First-principles data

Task: estimate the HSE06 result for the N<sub>O</sub>–F<sub>O</sub> complex in sapphire (aluminum(III) oxide) (charge -1, spin 1/2, about C1 symmetry, nucleus: O with 4 Al at 1.83 to 1.95 Å, 1.88 Å from the atom with the most spin) (remark: this charge is never the stable one).
Answer: site-projected net spin of p character (PAW sphere) 0.024 electrons